Calculated properties

When Sn2TiSe4Te2 in C2/m (at p = 1.5 GPa) is calculated with PBEsol+DMFT, the max. long-lived d moment (PM state) is 0.057 Bohr magnetons, the largest instantaneous d-shell magnetic moment is 1.473 Bohr magnetons and the quasiparticle mass enhancement factor m*/mb is 1.036.
When CrSbF6 in R-3 is calculated with PBEsol+DMFT, the max. long-lived d moment (PM state) is 2.945 Bohr magnetons and the largest instantaneous d-shell magnetic moment is 3.034 Bohr magnetons.
When ScCo2Al in Fm-3m is calculated with PBEsol+DMFT, the max. long-lived d moment (PM state) is 0.077 Bohr magnetons, the largest instantaneous d-shell magnetic moment is 1.376 Bohr magnetons and the quasiparticle mass enhancement factor m*/mb is 1.272.
When MgLaNi2Si2 in P-3m1 is calculated with PBEsol+DMFT, the max. long-lived d moment (PM state) is 0.055 Bohr magnetons, the largest instantaneous d-shell magnetic moment is 0.957 Bohr magnetons and the quasiparticle mass enhancement factor m*/mb is 1.120.